1. otherwise H-covered Si(001)-(2×1) with SB steps (rebonded), reaction GeH4(g) → GeH3* + H* (dissociative adsorption) at two neighbouring rebonded atoms at a step's foot (bare Ge and bare Ge), lateral cell area of 4.73 nm²: r²SCAN+rVV10 d(Ge–Ge) at the TS (bond formed) 3.17 Å, R(H-Ge) in the transition-state geometry, new bond 1.89 Å, R(Ge-H) in the transition-state geometry, bond broken 1.67 Å, minimum possible magnitude of the imaginary frequency at the saddle point 62 cm-1
2. clean Ge(001)-2×1, reaction Ge2H6(g) → Ge2H5* + H* (dissociative adsorption) at neighbouring atoms of two dimers in one row (bare Ge and bare Ge), 2.56 nm² cell: r²SCAN+rVV10 d(Ge–Ge) at the TS (bond formed) 2.91 Å, R(H-Ge) in the transition-state geometry, new bond 1.82 Å, R(Ge-H) in the transition-state geometry, bond broken 1.77 Å, minimum possible magnitude of the imaginary frequency at the saddle point 170 cm-1